Computed values

Calculations on TiFe4Ga (space group F-43m) with r²SCAN yield a real part of the relative permittivity at 633 nm of 3.2 and an ε″(633 nm) of 28.

With r²SCAN, we obtain for Mg2Zn (space group Pnma) a real part of the relative permittivity at 633 nm of -34 and an ε″(633 nm) of 21.

Calculations on Ba2Pd4As3P (space group P-4m2) with r²SCAN yield a real part of the relative permittivity at 633 nm of -5.3 and an ε″(633 nm) of 7.5.

Calculations on La8Mg2Al (space group C2/m) with r²SCAN yield a real part of the relative permittivity at 633 nm of -12 and an ε″(633 nm) of 24.

With r²SCAN, we obtain for Ni3Te2 (space group Ibam) a real part of the relative permittivity at 633 nm of -6.0 and an ε″(633 nm) of 16.

Calculations on Mg2IrP (space group Amm2) with r²SCAN yield a real part of the relative permittivity at 633 nm of -2.8 and an ε″(633 nm) of 16.

With r²SCAN, we obtain for Ca4Cu2Al3 (space group C2/m) a real part of the relative permittivity at 633 nm of -9.3 and an ε″(633 nm) of 13.

With r²SCAN, we obtain for MgPt7Ge2Bi2 (space group I4/mmm) a real part of the relative permittivity at 633 nm of -6.7 and an ε″(633 nm) of 22.